First-principles data

Compound, Space group, Theory, Calculated minimum vertical band gap [eV]
Ag2Bi2SO3, Imm2, revPBE+D3(BJ), 0.504